Calculated properties

- alpha-quartz silicon dioxide, Cu_i–C_Si, charge +2, C1 symmetry, local vibrational mode: the 2nd highest of 2: HSE06 at r2SCAN's lattice (remark: its lab check passed, but had no case like this) harmonic wavenumber ν̃ 1496 1/cm
- elemental silicon-I, C_i–Al_Si, charge 0, C2v symmetry, local vibrational mode: the 3rd highest of 3: r²SCAN harmonic wavenumber ν̃ 534 1/cm, harmonic wavenumber for a supercell of 64 lattice sites with single-k-point sampling 538 1/cm